Calculated properties

KAuI4 in P21/c / r2SCAN+rVV10 / formation energy from the elements -0.62 eV per atom